First-principles data

NbVGeC (space group P-3m1, #164) was studied in r²SCAN, where its net magnetization equals 0.0 μB/atom.